| crystal | space group | system | functional | remark | result |
|---|---|---|---|---|---|
| binding of C₆H₁₈N₄ to [Fe(H₂O)₆]³⁺ in water to give [Fe(C₆H₁₉N₄)(OH)(H₂O)₂]³⁺ and 3 H₂O | - | ligand, in any protonation state: triethylenetetramine | r²SCAN-D4/SMD//B3LYP-D4 with no outer waters | the same calculation in ωB97M-V/SMD missed its lab check; the method's mean absolute error on like measurements is 10.1 log units | log stability constant (log₁₀ K) at 25 °C 37.4 |
| regular Zn-O bond near the a-HfO₂/a-InGaZn₄O₇ interface | - | 1.9 Å into the amorphous InGaZn4O7 from interface 2, total charge 0, reaction: Zn-O + H2O → Zn-OH + H-O | r²SCAN | one path at one site in one model; the top is that of the reactants' approach, before the bond breaks; not checked against measurements | Ea,fwd 0.84 eV; Ea,rev 0.37 eV |
| Si(100)-(2×1) with Cl-saturated dimers (1 Cl on each dimer Si) | - | one impact of a neutral 25 eV Xe atom, incident along the normal, on a line that passes 1.91 Å from Si 1.2 Å below the top and 0.14 Å from Si 2.5 Å below the top, slab at 0 K, depths below the host's highest atom, negative above it | r²SCAN molecular dynamics | one trajectory, not a mean | distance of the incident particle from the nearest target atom 576.7 fs into the simulation 2.87 angstrom |
| 4H-SiC | P63mc | Cl on C's site next to interstitial C, on the hexagonal site of C, net spin 1 μB at charge 0 and 0 μB at charge -1 | r²SCAN + one-dimensional multiphonon theory with HSE06 coupling | it has rearranged away from the named sites; such values missed their lab check badly, and real capture can be far faster | direct NMP electron capture cross section, 300 K, charge state 0 6.8e-15 cm² |
| reaction 2 RuCl4(g) + 11 AlH(CH3)2(g) → Ru2Al3(s) + 8 AlH(CH3)Cl(g) + 3/2 H2(g) + 14 CH3(g) | - | - | rev-vdW-DF2 | this method missed its lab check, putting depositions too far uphill | electronic contribution to the reaction energy 7.33 eV; ΔG at 200 °C with each gas at 1 bar 0.02 eV; ΔG at 300 °C with each gas at 1 bar -1.30 eV; ΔG at 400 °C with each gas at 1 bar -2.58 eV |
| clean aluminum (111) surface | - | ordered monolayer of the carboxylic acid C13H10O2 (R-COOH → RCOO* + ½ H2, R = biphenyl-4-yl), 3.63 molecules per nm², 1 per cell | r²SCAN+rVV10 on rev-vdW-DF2 geometries | not checked against measurements; a thicker slab binds a little more weakly | SAM formation energy per molecule vs the unfunctionalized surface and gas-phase precursor (negative if exothermic) -2.45 eV |
| cyclo[CH2CH2CH2CH2CH2CH2CH2CH2] adsorbed on Al/Cu-terminated θ-CuAl2(101) | - | - | detailed balance with unit sticking on optB88-vdW//rev-vdW-DF2 | the same calculation in rev-vdW-DF2 missed its lab check on binding energies | log10 k_des(200 °C) in s⁻¹ 10.1; log10 k_des(300 °C) in s⁻¹ 11.1; log10 k_des(400 °C) in s⁻¹ 11.8 |
| OH-covered monoclinic HfO₂(-111) (2.3 terminal OH nm⁻², 2.3 bridging OH nm⁻²) | - | band of the Si-N stretch of N bonded to two C, Hf and Si (mixed with the symmetric Si-C stretch of CH3 bonded to Si; one mode per cell) at the reacting site after the step O-H* + SiMe2(NMe2)2 → O-SiMe2(NMe2)* + HNMe2, 1.3 nm² cell | GGA-PBEsol | not checked against measurements; the product may have lower forms; rough, from few k-points | in-plane infrared intensity Ix + Iy per cell 46 km/mol |
| ordered Hf₀.₅Zr₀.₅O₂ | No. 7 | Oᵢ–Si_Hf pair, polar orthorhombic phase, Hf and Zr in alternate (001) planes, charge -1, spin 1/2, about C1 symmetry | HSE | this charge is never the stable one | summed spin population Σρ(Hf) 0.00 electrons; summed spin population Σρ(O) 1.03 electrons; summed spin population Σρ(Si) 0.00 electrons; summed spin population Σρ(Zr) -0.03 electrons |
| O vacancy near the interface of SiO2 on Si3N4 (model 2) | - | 5.4 Å into the amorphous SiO2 from interface 1, at a site bonded to 2 Si, Fermi level at the VBM of amorphous Si3N4, against O2 molecules | HSE | one site in one model; not checked against measurements | formation energy of the defect with charge q = 0 5.18 eV |
| AlCl3 adsorbed on Al-terminated NiAl(100) | - | - | r²SCAN+rVV10//rev-vdW-DF2 | the same calculation in rev-vdW-DF2 missed its lab check | ΔE_ads (negative for stable adsorption) -2.91 eV; formation energy with Al(s), HCl(g) and H₂(g) as reference states -6.03 eV |
| Pca2₁ ZrO₂ with Ba on 3.12% and Nb on 6.25% of the cation sites | - | stress-free, one quasi-random Zr29Nb2BaO64 cell, uniform polarization reversal with the polar and spacer layers swapping roles | GGA-PBEsol | the same calculation in r2SCAN+rVV10 missed its lab check; real films switch at far lower fields | forward-switching intrinsic Ec, from the steepest gradient of the energy–polarization path 8.9 MV/cm; backward intrinsic coercive field (maximum-slope estimate from the switching path) 8.7 MV/cm |
| additional antimony atom in the amorphous TiN matrix | - | relaxed from the largest voids, mean over sites | r²SCAN | not checked against measurements; a learned potential made the glass; the glass settled further at some sites; an estimate, as the glass settled further at some sites | insertion energy relative to bulk Sb 2.49 eV |
| TiAlN₂ | No. 141 | point defect Crᵢ, an ordered alloy | RPBE on r²SCAN geometries | not checked against measurements | heat of solution of Cr from bulk chromium 7.82 eV |
| amorphous oxide of In and Zn in the atomic ratio 1:2 | - | Zn atom (bonded to 4 O; 3.55 Å from the defect) at an O vacancy holding one H (charge -1; as H on metal; the missing O was bonded to 2 In and 2 Zn; nearest metals In at 1.9 Å, Zn at 2.1 Å, Zn at 2.1 Å, In at 2.2 Å and Zn at 3.5 Å) | HSE06 on r²SCAN geometries | such values missed their lab check; a learned potential made the glass; it may ionize in a larger cell; metals trap two of the electrons, and in HSE06 such forms are almost never as stable as charge +1 | zinc-67 quadrupolar coupling C_Q 21.5 MHz |
| gas-phase dissociative ionization e⁻ + NiH(dmamp) → NiH⁺ + dmamp + 2 e⁻ | - | dmamp: 1-dimethylamino-2-methyl-2-propoxo | B2GP-PLYP-D3(BJ)//ωB97X-D3(BJ) | not checked against measurements | thermodynamic threshold (T = 0 K) 12.37 eV |
| wurtzite AlN with 16.7% Ca and 16.7% Si on the cation sublattice | - | (0001) film at +2% biaxial strain, one quasi-random Al32Ca8Si8N48 cell, uniform polarization reversal through the layered hexagonal structure | GGA-PBEsol | not checked against measurements | activation barrier for ferroelectric switching 319.1 meV per formula unit; reaction energy of polarization switching, E_final − E_initial, without dopant rearrangement -5.7 meV per formula unit; ferroelectric polarization Ps along c, half of the total reversal 2P_s 117.5 μC/cm2 |
| TaAl3 | I4/mmm | D022 structure, in biaxial tension in (001), equal strains in the plane, free along its normal | RPBE | not checked against measurements | theoretical strength σth under biaxial loading (first maximum of true stress vs. strain) 20.0 GPa; in-plane equibiaxial strain ΔL/L0 at the stress peak 14 % |
| the gas-phase dissociation BBr3(NHMe2) → BBr3 + HNMe2 | - | - | CCSD(T)//ωB97X-D3(BJ) | not checked against measurements | bond dissociation energy at 0 K 1.54 eV |
| near-interface O vacancy in Si₄O₅N₂/Si(001) | - | 1.3 Å into the Si from interface 2, total charge +1, reaction: Si-H-Si → Si-Si + H on a nearby anion | HSE | one path at one site in one model; not checked against measurements | Ea,fwd 1.39 eV |
| GaN | - | Beᵢ–Zn_Ga pair, charge +1, Cs symmetry, atom: the defect's Be, with 3 N, 1 Zn and 3 Ga as neighbours | r²SCAN | - | largest eigenvalue of the on-site force-constant matrix (all other atoms held fixed) 20.4 eV/Å²; self-force constant along the middle principal axis with the rest of the lattice frozen 14.0 eV/Å²; on-site force constant along the softest direction (all other atoms fixed) 7.78 eV/Å² |
| Ta2N | P-31m | Ge on Ta's site | r²SCAN | - | Ge Bader charge -0.21 e; magnetic moment on the Ge atom 0 μ_B; trace of the relaxation volume tensor 1.2 Å^3; shortest Ge-N interatomic distance 2.25 angstrom; shortest Ge-Ta interatomic distance 2.77 angstrom |
| rutile SnO2 | P42/mnm | N on O's site next to Sb on Sn's site, charge +1, spin 1/2, about Cs symmetry, nucleus: Sn with 5 O at 2.04 to 2.13 Å and 1 N at 2.14 Å, 2.14 Å from the atom with the most spin | HSE | - | Voronoi atomic spin population ρ -0.006 electrons; site-projected net spin of s character (PAW sphere) -0.007 electrons; integrated p spin density inside the atomic PAW sphere -0.008 electrons; d contribution to the site's PAW-sphere spin magnetisation 0.001 electrons; f component of the site's PAW-sphere spin magnetisation 0.003 electrons |
| Pca2₁ ZrO₂ with Ge on 3.12% and Ce on 3.12% of the cation sites | - | stress-free, one quasi-random Zr30GeCeO64 cell, uniform polarization reversal with oxygen crossing the cation planes, through Pbcm | r²SCAN+rVV10 | not checked against measurements | activation barrier for ferroelectric switching 133.5 meV per formula unit; reaction energy of polarization switching, E_final − E_initial, without dopant rearrangement 1.6 meV per formula unit; ferroelectric polarization Ps along c, half of the total reversal 2P_s 72.1 μC/cm2 |